Calculated properties

CsRbPbSnCl6 (P2/m)
functional: PBE
remark: doubtful: it includes the strain energy of another functional's geometry
energy of mixing from Cs2PbSnCl6 and Rb2PbSnCl6 in the P4/m structure: 1.573 meV/atom